DFT results

With r2SCAN+rVV10 on rev-vdW-DF2 geometries, we obtain for an ordered monolayer of the amine C4H11N (R-NH2 → RNH2*, R = butyl) on pristine (111) facet of Cu (grafting density 3.64 molecules/nm², 1 per simulation cell) (remark: this kind of calculation missed its lab check; such changes were mostly too negative) a ΔΦ of -2.49 eV.
With rev-vdW-DF2, we obtain for an ordered monolayer of the thiol C12H26S (R-SH → RS* + ½ H2, R = dodecyl) on pristine (110) facet of Mo (grafting density 4.77 molecules/nm², 1 per simulation cell) (remark: this kind of calculation missed its lab check; such changes were mostly too negative) a ΔΦ of -2.04 eV.
With rev-vdW-DF2, we obtain for an ordered monolayer of the thiol C12H26S (R-SH → RS* + ½ H2, R = dodecyl) on pristine (111) facet of Au (grafting density 5.49 molecules/nm², 2 per simulation cell) (remark: this kind of calculation missed its lab check; without the metal adatoms that real thiolates bind; such changes were mostly too negative; without the herringbone reconstruction) a ΔΦ of -1.14 eV.
With rev-vdW-DF2, we obtain for an ordered monolayer of the thiol C6H5F9S (R-SH → RS* + H*, R = 1H,1H,2H,2H-perfluorohexyl, H* on a surface anion) on bare monoclinic HfO2(-111) (2.29 molecules per nm², 1 per cell) (remark: this kind of calculation missed its lab check; such changes were mostly too negative) a work function change upon coating (vacuum level shift, no band bending) of -0.53 eV.
With BEEF-vdW on rev-vdW-DF2 geometries, we obtain for an ordered monolayer of the alcohol C8H18O (R-OH → RO* + ½ H2, R = octyl) on pristine (0001) facet of Co (grafting density 5.44 molecules/nm², 2 per simulation cell) (remark: this kind of calculation missed its lab check; such changes were mostly too negative) a ΔΦ of -1.90 eV.
Calculations on an ordered monolayer of the sulfonic acid C4H10O3S (R-SO3H → RSO3* + H*, R = butyl, H* on a surface anion) on bare Cu2O(111) surface (grafting density 4.84 molecules/nm², 3 per simulation cell) with BEEF-vdW on rev-vdW-DF2 geometries (remark: this kind of calculation missed its lab check; such changes were mostly too negative; a non-stoichiometric surface may be more stable; not every molecule is bonded to the surface; protons moved, so the layer isn't quite the equation's product; includes a rearrangement of the surface) yield a work function change upon coating (vacuum level shift, no band bending) of -1.29 eV.
With BEEF-vdW on rev-vdW-DF2 geometries, we obtain for an ordered monolayer of the phosphonic acid C12H24F3O3P (R-PO(OH)2 → RPO3H* + H*, R = 12,12,12-trifluorododecyl, H* on a surface anion) on bare (0001)-oriented α-Al2O3 substrate (grafting density 2.56 molecules/nm², 1 per simulation cell) (remark: this kind of calculation missed its lab check; such changes were mostly too negative; protons moved, so the layer isn't quite the equation's product; includes a rearrangement of the surface) a work function change upon coating (vacuum level shift, no band bending) of 0.43 eV.
Calculations on an ordered monolayer of the thiol C11H25NS (R-SH → RS* + ½ H2, R = 11-aminoundecyl) on pristine (0001) facet of Ru (grafting density 3.97 molecules/nm², 1 per simulation cell) with BEEF-vdW on rev-vdW-DF2 geometries (remark: this kind of calculation missed its lab check; such changes were mostly too negative) yield a ΔΦ of -2.94 eV.
With r2SCAN+rVV10 on rev-vdW-DF2 geometries, we obtain for an ordered monolayer of the thiol C12H10S (R-SH → RS* + H*, R = biphenyl-4-yl, H* on a surface anion) on bare monoclinic ZrO2(-111) substrate (grafting density 4.51 molecules/nm², 2 per simulation cell) (remark: this kind of calculation missed its lab check; such changes were mostly too negative; protons moved, so the layer isn't quite the equation's product) a work function change upon coating (vacuum level shift, no band bending) of -1.02 eV.
With r2SCAN+rVV10 on rev-vdW-DF2 geometries, we obtain for an ordered monolayer of the thiol C12H26S (R-SH → RS* + ½ H2, R = dodecyl) on pristine (110) facet of W (grafting density 4.72 molecules/nm², 1 per simulation cell) (remark: this kind of calculation missed its lab check; such changes were mostly too negative) a ΔΦ of -2.40 eV.
Calculations on an ordered monolayer of the sulfonic acid C6H6O3S (R-SO3H → RSO3* + H*, R = phenyl, H* on a surface anion) on bare (101) surface of anatase TiO2 (grafting density 5.17 molecules/nm², 2 per simulation cell) with BEEF-vdW on rev-vdW-DF2 geometries (remark: this kind of calculation missed its lab check; such changes were mostly too negative) yield a work function change upon coating (vacuum level shift, no band bending) of -1.27 eV.
With BEEF-vdW on rev-vdW-DF2 geometries, we obtain for an ordered monolayer of the phosphonic acid C12H11O3P (R-PO(OH)2 → RPO3H* + ½ H2, R = biphenyl-4-yl) on bare TiN(100) surface (grafting density 3.2 molecules/nm², 2 per simulation cell) (remark: this kind of calculation missed its lab check; such changes were mostly too negative) a ΔΦ of -0.23 eV.